Simulation summary

- MgCdZn2S4 [P-42m], -1% isotropic strain within the (001) plane: r²SCAN elastic strain energy 0.983 meV/atom, mean biaxial stress (tension positive) -0.735 GPa
- Cu3Te2 [P4mm]: r²SCAN calculated density 7.549 g/cm3, average nearest-neighbor distance 2.620 Å, a-axis length 4.058 Å, c-axis lattice parameter 5.957 Å, Cu-site bond distance averaged over the first neighbor shell 2.731 Å
- CaPdAlSi2 [I-4m2], +2.4% isotropic strain within the (100) plane: GGA-PBEsol average DOS within approximately ±0.2 eV of the Fermi level 0.220 states/eV per atom, elastic strain energy 12.01 meV/atom, mean biaxial stress (tension positive) 4.559 GPa
- BaMg4Ge2Si [P4/mmm]: HSE G_H 44.72 GPa, modulus of elasticity (Hill average) 104.4 GPa, elastic constant C11 115.5 GPa, elastic constant C12 19.29 GPa, elastic constant C13 24.83 GPa, elastic constant C33 102.1 GPa
- copper aluminum sulfide (CuAlS2) [P6_3/mmc], +1.2% [11-20] uniaxial strain: GAM theoretical E_g 1.83 eV [lab value: unstrained CuAlS2 (chalcopyrite, I-42d): band gap = 3.49 eV (direct)]
- NiPtAl2 [P4/mmm], -0.8% uniaxial strain along [001]: GAM average DOS within approximately ±0.2 eV of the Fermi level 0.399 states/eV per atom, mean carrier speed at the Fermi energy 7.039 10⁵ m/s, elastic strain energy 0.129 meV/atom, uniaxial stress (+ tensile, − compressive) -0.482 GPa
- CaNbNO2 [P4mm]: r²SCAN (remark: doubtful) conduction-band effective mass 0.68 m_e
- Ba2CaAu [P4/mmm]: PET-MAD-S 1.6 (machine-learned potential) bulk elastic modulus 20 GPa
- VMoF6 [R-3], +2.25% strain along the [11-20] axis, no transverse cell relaxation: HSE maximum local spin moment 1.997 μB, elastic strain energy 1.255 meV/atom, uniaxial stress (+ tensile, − compressive) 1.292 GPa
- Ga5P2As3 [I-4m2]: r²SCAN average volume per atom 21.7 Å³ per atom
- SnGeO4 [I-4m2], under an applied pressure of 5 GPa: PET-OMAD-S (machine-learned potential) κ_l,avg (300 K) 11.13 W m⁻¹ K⁻¹, 300 K lattice thermal conductivity (LTC) transverse to the c axis 11.76 W m⁻¹ K⁻¹, κ_ph ∥ c at 300 K 9.881 W m⁻¹ K⁻¹, Tr(κ_L)/3 at 300 K with zero isotopic mass variance 11.26 W m⁻¹ K⁻¹
- zinc tin antimonide (ZnSnSb2) [I-42d], -3% strain along the [110] axis, no transverse cell relaxation: SOGGA elastic strain energy 7.852 meV/atom, uniaxial stress (+ tensile, − compressive) -2.776 GPa
- Hf2Ti2SSe7 [P3m1], +1% biaxial strain in the (0001) plane: r²SCAN+D3(BJ) strain along the (0001) plane normal -0.552 %
- fluorite-type SrCl2 [Fm-3m], -4.5% biaxial strain in the (001) plane, other dimensions held: r²SCAN theoretical E_g (direct) 5.818 eV [lab value: unstrained SrCl2 (Fm-3m): band gap = 7.5 eV]
- Ca2TaO3 [C2/m]: GGA-PBEsol E_f -2.39 eV/atom
- ilmenite-type SnTiO3 [R-3]: HISS average volume per atom 16.4 Å³ per atom
- Ir2RhPt [I-4m2]: r²SCAN bulk resistivity × MFP, basal plane 4.545 10⁻¹⁶ Ω m², ρλ along the c-axis 6.939 10⁻¹⁶ Ω m²
- Hf2VPt [P4/mmm]: MACE-MPA-0 (machine-learned potential) average volume per atom 18.1 Å³ per atom
- vanadium tetraphosphide (VP4) [C2/c]: HSE E_f -0.42 eV/atom
- Ga2AlAs3 [Pmm2]: HSE theoretical E_g 1.75 eV
- YPd2Ge2 [I4/mmm]: PET-OMAD-S (machine-learned potential) (remark: without LO-TO splitting) maximum zone-center phonon frequency (no LO-TO splitting) 263 cm^-1
- InGaTe2 [P3m1]: DFT-LDA lowest ω_opt(Γ) (< 0 if imaginary) 17.65 cm^-1
- ZrHfS3Te [P3m1]: rVV10 average DOS within approximately ±0.2 eV of the Fermi level 0.261 states/eV per atom, G_H 17.51 GPa, modulus of elasticity (Hill average) 44.98 GPa, elastic constant C11 104.8 GPa, elastic constant C12 24.69 GPa, elastic constant C13 13.72 GPa
- Pt3Ag2Cu [P-3m1]: HSE12s (remark: without LO-TO splitting) maximum zone-center phonon frequency (no LO-TO splitting) 225 cm^-1
- NbRh2Al3 [P4/mmm], +1% isotropic strain within the (001) plane: GGA-PBEsol average volume per atom 14.3 Å³ per atom
- La2MnCo3Ge4 [C222]: r²SCAN E_f -0.53 eV/atom
- BaSr2Cd [I4/mmm], on the lattice of BaSr2Zn: GGA-PBEsol lowest ω_opt(Γ) (< 0 if imaginary) 43.44 cm^-1
- Y3Sc2Ga2N7 [R-3m]: GGA-PBEsol E_f -1.34 eV/atom
- MgZnTe2 [I-42d], +1% isotropic strain within the (110) plane: DFT-LDA theoretical E_g (direct) 1.732 eV
- Sn2TeMoS8 [P3m1]: WC (remark: doubtful: it includes the strain energy of another functional's geometry) E_f -0.16 eV/atom
- Zr2WMo3N6 [P312]: PET-OMat-S (machine-learned potential) G_H 176.4 GPa, modulus of elasticity (Hill average) 440.8 GPa, elastic constant C11 449.4 GPa, elastic constant C12 182.2 GPa, elastic constant C13 186.8 GPa, elastic constant C33 671.1 GPa
- tetragonal strontium titanium oxide [I4/mcm], applied [110]–[001] shear of +2.4%: HSE average nearest-neighbor distance 2.092 Å, minimum distance from Ti to its nearest neighbors 1.948 Å, largest Ti–ligand distance in the first coordination shell 1.951 Å